{"formula": "Na2SO3", "sg": "P-3", "case": "element: S, hole: whole", "xc": "r²SCAN, with a whole hole", "first inflection of the S K edge with a whole hole [eV]": 2477.2, "first peak of the S K edge with a whole hole [eV]": 2477.7, "cross-section at the first peak of the S K edge with a whole hole [Mb]": 0.770, "tallest peak of the S K edge with a whole hole [eV]": 2477.7}